Computed values

Compound & System & Functional & Remark & Entropy of reaction at 298 K and 1 bar [J/(mol K)] & Change in zero-point energy on reaction [kJ mol⁻¹] \\
\hline
exchange reaction TiI4(g) + Al(CH3)2Cl(g) → TiClI3(g) + Al(CH3)2I(g) & - & ωB97X-D3(BJ) & - & 17.4 & 0.3 \\
the gas-phase ligand exchange AlCl3 + SiH(CH3)3 → AlHCl2 + SiCl(CH3)3 & - & ωB97X-D3(BJ) & - & 6.3 & -3.3 \\
bimolecular gas-phase addition step H2O + CrO2Cl2 → CrO(OH)2Cl2 & - & ωB97X-D3(BJ) & - & -150.1 & 8.8 \\
the gas-phase oxidative addition Ir(Me-amd)(CO) + HCl → IrH(Me-amd)Cl(CO) & Me-amd: N,N'-dimethylacetamidinate & ωB97X-D3(BJ) & - & -148.6 & 8.8 \\
exchange reaction Al(CH3)2Cl(g) + SiH2Cl2(g) → Al(CH3)Cl2(g) + SiH2ClCH3(g) & - & ωB97X-D3(BJ) & - & -2.2 & 3.3 \\
the gas-phase reaction SiCl(CH3)3 + Si(OH)2(OSiH3)2 → Si(CH3)3(OSi(OH)(OSiH3)2) + HCl & second reactant: a molecular model of a geminal silanol; surface modeled: silica & ωB97X-D3(BJ) & - & -26.5 & -9.6 \\
the gas-phase reaction Hf(CH3)2Cp2 + cyclo[NHSiH2NHSiH2] → Hf(NHSiH2NHSiH2(cyclo[CHCHCHCHCH]))(CH3)2Cp & second reactant: a molecular model of a silazane ring of two Si; surface modeled: silicon nitride & ωB97X-D3(BJ) & the new group bends back onto the metal, which a surface may not allow; a structure keeps a stray imaginary mode & -162.8 & 1.0 \\
the gas-phase reaction HfCp2Cl2 + HOSiH2OSiH2OH → Hf(OSiH2OSiH2OH)CpCl2 + CpH & second reactant: a molecular model of a pair of neighbouring silanols; surface modeled: silica & ωB97X-D3(BJ) & - & -3.4 & -4.2 \\
bimolecular gas-phase addition step HCHO + WO2Cl2 → W(HCOO)(OH)Cl2 & - & ωB97X-D3(BJ) & - & -139.9 & 10.8 \\
the gas-phase abstraction Ta((CH3)3CN)(N(CH3)2)3 + H → Ta(CH3C(CH2)(CH3)N)(N(CH3)2)3 + H2 & - & ωB97X-D3(BJ) & - & 36.4 & -12.2 \\
exchange reaction HfF4(g) + Zn(C2H5)2(g) → Hf(C2H5)F3(g) + Zn(C2H5)F(g) & - & ωB97X-D3(BJ) & - & 19.6 & -1.3 \\
gas-phase protolysis Mo(CH2CHCH2)Cp(CO)2 + HCl → Mo(CH2CHCH2)Cl(CO)2 + CpH & - & ωB97X-D3(BJ) & - & 50.1 & 4.7 \\
gas-phase ligand exchange Al(CH3CH(CH3)O)(CH3)2 + Si2H6 → AlH(CH3)2 + CH3CH(CH3)OSiH2SiH3 & - & ωB97X-D3(BJ) & - & 2.8 & -1.5 \\
gas-phase oxidative addition Rh(C2H4)Cp + HCl → RhH(C2H4)CpCl & - & ωB97X-D3(BJ) & - & -144.9 & 13.3 \\
gas-phase protolysis Ti(N(CH3)2)4 + NH3 → Ti(N(CH3)2)3(NH2) + HN(CH3)2 & - & ωB97X-D3(BJ) & - & 37.8 & 3.3 \\
gas-phase oxidative addition MoCp2 + H2O → MoHCp2(OH) & - & ωB97X-D3(BJ) & - & -178.1 & 12.3 \\
the gas-phase insertion VCl4 + SiH2 → V(SiH2Cl)Cl3 & - & ωB97X-D3(BJ) & - & -139.4 & 15.2 \\
gas-phase reaction Si(CH3)3(OCH3) + Si(OOH)(OSiH3)3 → Si(CH3)3(OOSi(OSiH3)3) + CH3OH & second reactant: a molecular model of a hydroperoxide; surface modeled: silica & ωB97X-D3(BJ) & - & -31.9 & -0.7 \\
homogeneous gas-phase silylation step Zn(C2H5)2 + SiHCl3 → Zn(SiCl3)(C2H5) + C2H6 & - & ωB97X-D3(BJ) & - & -11.4 & 6.1 \\
insertion channel of the gas-phase SiCl2 + BBr3 reaction leading to BBr2SiBrCl2 & - & ωB97X-D3(BJ) & - & -154.5 & 6.3 \\
the gas-phase reaction HfCpCl3 + Si(OCH3)(OSiH3)3 → Hf(OSi(OSiH3)3)Cl3 + cyclo[CH(CH3)CHCHCHCH] & second reactant: a molecular model of a methoxy group; surface modeled: silica & ωB97X-D3(BJ) & - & -30.7 & -1.8 \\
the gas-phase protolysis CuCl + CH3OH → Cu(CH3O) + HCl & - & ωB97X-D3(BJ) & - & -1.7 & -12.9 \\
bimolecular gas-phase addition step CH3OH + CrO2Cl2 → CrO(CH3O)(OH)Cl2 & - & ωB97X-D3(BJ) & - & -161.7 & 4.2 \\
gas-phase silylation Co(acac)2 + SiH4 → Co(SiH3)(acac) + Hacac & Hacac: acetylacetone (enol), acac: acetylacetonate & ωB97X-D3(BJ) & - & 64.5 & 7.8 \\